Simulation summary

Crystal; Symmetry; Case; Theory; Remark; Result
La3Ni2B2N3; I4/mmm; r2SCAN-relaxed structure; r2SCAN + SOC + Boltzmann transport with a constant relaxation time; "the same calculation in r2SCAN missed its lab check on Hall coefficients for a constant mean free path; so anisotropic that a polycrystal's value can lie far from the mean"; "295 K ordinary Hall coeff. (low field, B along a, − for electrons, + for holes) -5.14 ×10⁻¹⁰ m³/C; 295 K low-field ordinary Hall coefficient (B along c, electrons negative, holes positive) -1.58 ×10⁻¹⁰ m³/C; ordinary RH at 295 K (low-field limit, directional average, negative if electron-like) -3.96 ×10⁻¹⁰ m³/C"
Mo2GaC MAX phase; -; r2SCAN-relaxed structure; LAK + Boltzmann transport with a constant relaxation time; "the same calculation in r2SCAN missed its lab check on Hall coefficients for a constant mean free path; the mean Hall coefficient's sign depends on the scattering that is assumed; so anisotropic that a polycrystal's value can lie far from the mean"; "295 K ordinary Hall coeff. (low field, B along a, − for electrons, + for holes) -0.398 ×10⁻¹⁰ m³/C; 295 K low-field ordinary Hall coefficient (B along c, electrons negative, holes positive) 0.456 ×10⁻¹⁰ m³/C; ordinary RH at 295 K (low-field limit, directional average, negative if electron-like) -0.114 ×10⁻¹⁰ m³/C"
YRhIn; P-62m; r2SCAN-relaxed structure; PBEsol + Boltzmann transport with a constant mean free path; "the same calculation in r2SCAN missed its lab check; so anisotropic that a polycrystal's value can lie far from the mean"; "295 K ordinary Hall coeff. (low field, B along a, − for electrons, + for holes) -1.45 ×10⁻¹⁰ m³/C; 295 K low-field ordinary Hall coefficient (B along c, electrons negative, holes positive) -3.07 ×10⁻¹⁰ m³/C; ordinary RH at 295 K (low-field limit, directional average, negative if electron-like) -1.99 ×10⁻¹⁰ m³/C"
cubic Laves phase Al2Lu; Fd-3m; r2SCAN structure; HSE06 + Boltzmann transport with a constant relaxation time; the same calculation in r2SCAN missed its lab check on Hall coefficients for a constant mean free path; ordinary Hall coefficient for ωcτ ≪ 1 at 295 K (RH < 0 for electrons) 3.75 ×10⁻¹⁰ m³/C
LaIr5; P6/mmm; r2SCAN-relaxed structure; r2SCAN + SOC + Boltzmann transport with a constant relaxation time; the same calculation in r2SCAN missed its lab check on Hall coefficients for a constant mean free path; "295 K ordinary Hall coeff. (low field, B along a, − for electrons, + for holes) 3.74 ×10⁻¹⁰ m³/C; 295 K low-field ordinary Hall coefficient (B along c, electrons negative, holes positive) 7.23 ×10⁻¹⁰ m³/C; ordinary RH at 295 K (low-field limit, directional average, negative if electron-like) 4.91 ×10⁻¹⁰ m³/C"
BaRu4Sb12; Im-3; r2SCAN-relaxed structure; r2SCAN + SOC + Boltzmann transport with a constant mean free path; "the same calculation in r2SCAN missed its lab check; the mean Hall coefficient's sign depends on the scattering that is assumed"; ordinary Hall coefficient for ωcτ ≪ 1 at 295 K (RH < 0 for electrons) -1.98 ×10⁻¹⁰ m³/C
C15 TaV2; -; r2SCAN-relaxed structure; LAK + Boltzmann transport with a constant relaxation time; the same calculation in r2SCAN missed its lab check on Hall coefficients for a constant mean free path; ordinary Hall coefficient for ωcτ ≪ 1 at 295 K (RH < 0 for electrons) 2.72 ×10⁻¹⁰ m³/C
CaCo2Si2; I4/mmm; r2SCAN-relaxed structure; HSE06 + Boltzmann transport with a constant mean free path; the same calculation in r2SCAN missed its lab check; "295 K ordinary Hall coeff. (low field, B along a, − for electrons, + for holes) 1.70 ×10⁻¹⁰ m³/C; 295 K low-field ordinary Hall coefficient (B along c, electrons negative, holes positive) -2.23 ×10⁻¹⁰ m³/C; ordinary RH at 295 K (low-field limit, directional average, negative if electron-like) 0.386 ×10⁻¹⁰ m³/C"
Ca5Ir; Pnma; structure optimized with r2SCAN, axes chosen so that b > a > c; r2SCAN + Boltzmann transport with a constant relaxation time; this method missed its lab check on Hall coefficients for a constant mean free path; "295 K ordinary Hall coeff. (low field, B along a, − for electrons, + for holes) -11.2 ×10⁻¹⁰ m³/C; weak-field ordinary Hall coefficient at 295 K with the magnetic field along the b axis -4.35 ×10⁻¹⁰ m³/C; 295 K low-field ordinary Hall coefficient (B along c, electrons negative, holes positive) -7.24 ×10⁻¹⁰ m³/C; ordinary RH at 295 K (low-field limit, directional average, negative if electron-like) -7.60 ×10⁻¹⁰ m³/C"
K6ZnBi5; Pmmn; crystal structure from r2SCAN, cell edges a, c, b in order of increasing length; HSE06 + Boltzmann transport with a constant relaxation time; "the same calculation in r2SCAN missed its lab check on Hall coefficients for a constant mean free path; without dispersion, so weakly bound layers or chains may lie too far apart; its Fermi surface is small, so slight doping could change this greatly; the mean Hall coefficient's sign depends on the scattering that is assumed; so anisotropic that a polycrystal's value can lie far from the mean; numerically unsure, as it hardly conducts in one direction"; "295 K ordinary Hall coeff. (low field, B along a, − for electrons, + for holes) -674 ×10⁻¹⁰ m³/C; weak-field ordinary Hall coefficient at 295 K with the magnetic field along the b axis -37.1 ×10⁻¹⁰ m³/C; 295 K low-field ordinary Hall coefficient (B along c, electrons negative, holes positive) -9.21 ×10⁻¹⁰ m³/C; ordinary RH at 295 K (low-field limit, directional average, negative if electron-like) -240 ×10⁻¹⁰ m³/C"
Heusler Cu2ZrAl; -; r2SCAN-relaxed structure; r2SCAN + SOC + Boltzmann transport with a constant mean free path; the same calculation in r2SCAN missed its lab check; ordinary Hall coefficient for ωcτ ≪ 1 at 295 K (RH < 0 for electrons) -2.02 ×10⁻¹⁰ m³/C
La3Ga; Pm-3m; -; RPBE + Boltzmann transport with electron-phonon scattering; "the same calculation in r2SCAN missed its lab check on Hall coefficients for a constant mean free path; the lattice has imaginary phonons at 295 K in one or more functionals; the mean free path is too short for Boltzmann transport to be reliable; the phonons aren't converged"; "ordinary Hall coefficient for ωcτ ≪ 1 at 295 K (RH < 0 for electrons) -1.08 ×10⁻¹⁰ m³/C; phonon-limited μH(295 K) 0.65 cm²/Vs"
Ag2ScAl; Fm-3m; r2SCAN-relaxed structure; r2SCAN + Boltzmann transport with a constant mean free path; this method missed its lab check; ordinary Hall coefficient for ωcτ ≪ 1 at 295 K (RH < 0 for electrons) 2.81 ×10⁻¹⁰ m³/C
D022 TaPd3; I4/mmm; -; r2SCAN + Boltzmann transport with electron-phonon scattering; this method missed its lab check on Hall coefficients for a constant mean free path; "295 K ordinary Hall coeff. (low field, B along a, − for electrons, + for holes) 4.09 ×10⁻¹⁰ m³/C; 295 K low-field ordinary Hall coefficient (B along c, electrons negative, holes positive) 3.33 ×10⁻¹⁰ m³/C; ordinary RH at 295 K (low-field limit, directional average, negative if electron-like) 3.83 ×10⁻¹⁰ m³/C; phonon-limited Hall mobility at 295 K from direction-averaged transport coefficients 39 cm²/Vs"
YNiGe; Pnma; after r2SCAN structural relaxation, unit cell with b < a < c; r2SCAN + Boltzmann transport with a constant mean free path; this method missed its lab check; "295 K ordinary Hall coeff. (low field, B along a, − for electrons, + for holes) 4.37 ×10⁻¹⁰ m³/C; weak-field ordinary Hall coefficient at 295 K with the magnetic field along the b axis -0.032 ×10⁻¹⁰ m³/C; 295 K low-field ordinary Hall coefficient (B along c, electrons negative, holes positive) 2.95 ×10⁻¹⁰ m³/C; ordinary RH at 295 K (low-field limit, directional average, negative if electron-like) 2.43 ×10⁻¹⁰ m³/C"
Ti2SnC MAX phase; -; r2SCAN-relaxed structure; r2SCAN + SOC + Boltzmann transport with a constant relaxation time; "the same calculation in r2SCAN missed its lab check on Hall coefficients for a constant mean free path; so anisotropic that a polycrystal's value can lie far from the mean"; "295 K ordinary Hall coeff. (low field, B along a, − for electrons, + for holes) -3.78 ×10⁻¹⁰ m³/C; 295 K low-field ordinary Hall coefficient (B along c, electrons negative, holes positive) -1.26 ×10⁻¹⁰ m³/C; ordinary RH at 295 K (low-field limit, directional average, negative if electron-like) -2.94 ×10⁻¹⁰ m³/C"
D023 Al3Zr; I4/mmm; r2SCAN structure; r2SCAN + SOC + Boltzmann transport with a constant mean free path; "the same calculation in r2SCAN missed its lab check; a component's sign depends on the scattering that is assumed"; "295 K ordinary Hall coeff. (low field, B along a, − for electrons, + for holes) -2.10 ×10⁻¹⁰ m³/C; 295 K low-field ordinary Hall coefficient (B along c, electrons negative, holes positive) 1.20 ×10⁻¹⁰ m³/C; ordinary RH at 295 K (low-field limit, directional average, negative if electron-like) -0.997 ×10⁻¹⁰ m³/C"
HfPtGa; P-62c; r2SCAN-relaxed structure; r2SCAN + SOC + Boltzmann transport with a constant mean free path; "the same calculation in r2SCAN missed its lab check; a component's sign depends on the scattering that is assumed; so anisotropic that a polycrystal's value can lie far from the mean"; "295 K ordinary Hall coeff. (low field, B along a, − for electrons, + for holes) -1.70 ×10⁻¹⁰ m³/C; 295 K low-field ordinary Hall coefficient (B along c, electrons negative, holes positive) 1.35 ×10⁻¹⁰ m³/C; ordinary RH at 295 K (low-field limit, directional average, negative if electron-like) -0.681 ×10⁻¹⁰ m³/C"
TiRuSi; Ima2; structure optimized with r2SCAN, axes chosen so that b > a > c; LAK + Boltzmann transport with a constant mean free path; "the same calculation in r2SCAN missed its lab check; a component's sign depends on the scattering that is assumed; so anisotropic that a polycrystal's value can lie far from the mean"; "295 K ordinary Hall coeff. (low field, B along a, − for electrons, + for holes) -0.954 ×10⁻¹⁰ m³/C; weak-field ordinary Hall coefficient at 295 K with the magnetic field along the b axis 6.04 ×10⁻¹⁰ m³/C; 295 K low-field ordinary Hall coefficient (B along c, electrons negative, holes positive) -13.0 ×10⁻¹⁰ m³/C; ordinary RH at 295 K (low-field limit, directional average, negative if electron-like) -2.63 ×10⁻¹⁰ m³/C"
SrAlSi; P-6m2; r2SCAN-relaxed structure; PBEsol + Boltzmann transport with a constant relaxation time; "the same calculation in r2SCAN missed its lab check on Hall coefficients for a constant mean free path; the mean Hall coefficient's sign depends on the scattering that is assumed"; "295 K ordinary Hall coeff. (low field, B along a, − for electrons, + for holes) 0.587 ×10⁻¹⁰ m³/C; 295 K low-field ordinary Hall coefficient (B along c, electrons negative, holes positive) -0.386 ×10⁻¹⁰ m³/C; ordinary RH at 295 K (low-field limit, directional average, negative if electron-like) 0.263 ×10⁻¹⁰ m³/C"
NbS; P-6m2; r2SCAN-relaxed structure; LAK + Boltzmann transport with a constant mean free path; the same calculation in r2SCAN missed its lab check; "295 K ordinary Hall coeff. (low field, B along a, − for electrons, + for holes) -0.854 ×10⁻¹⁰ m³/C; 295 K low-field ordinary Hall coefficient (B along c, electrons negative, holes positive) -1.27 ×10⁻¹⁰ m³/C; ordinary RH at 295 K (low-field limit, directional average, negative if electron-like) -0.992 ×10⁻¹⁰ m³/C"
Ru9Zn7Sb8; Fm-3m; r2SCAN structure; LAK + Boltzmann transport with a constant mean free path; "the same calculation in r2SCAN missed its lab check; the mean Hall coefficient's sign depends on the scattering that is assumed"; ordinary Hall coefficient for ωcτ ≪ 1 at 295 K (RH < 0 for electrons) 0.749 ×10⁻¹⁰ m³/C
TaIr; Pmma; r2SCAN structure, axes b < c < a; HSE06 + Boltzmann transport with a constant mean free path; "the same calculation in r2SCAN missed its lab check; a component's sign depends on the scattering that is assumed"; "295 K ordinary Hall coeff. (low field, B along a, − for electrons, + for holes) -0.330 ×10⁻¹⁰ m³/C; weak-field ordinary Hall coefficient at 295 K with the magnetic field along the b axis 0.190 ×10⁻¹⁰ m³/C; 295 K low-field ordinary Hall coefficient (B along c, electrons negative, holes positive) 0.744 ×10⁻¹⁰ m³/C; ordinary RH at 295 K (low-field limit, directional average, negative if electron-like) 0.202 ×10⁻¹⁰ m³/C"
full-Heusler Ni2HfSn; -; r2SCAN-relaxed structure; LAK + Boltzmann transport with a constant relaxation time; the same calculation in r2SCAN missed its lab check on Hall coefficients for a constant mean free path; ordinary Hall coefficient for ωcτ ≪ 1 at 295 K (RH < 0 for electrons) 2.22 ×10⁻¹⁰ m³/C